Calculated properties

When MoGeC2 (space group R3m) is calculated with GGA-PBEsol, the C13 is 106.8 GPa, the C33 is 402.9 GPa, the C44 is 58.84 GPa, the orientationally averaged unscreened plasma frequency is 3.153 eV, the basal-plane Drude plasma energy ħω_p is 3.586 eV and the Drude plasma energy ħω_p along the c axis is 2.024 eV.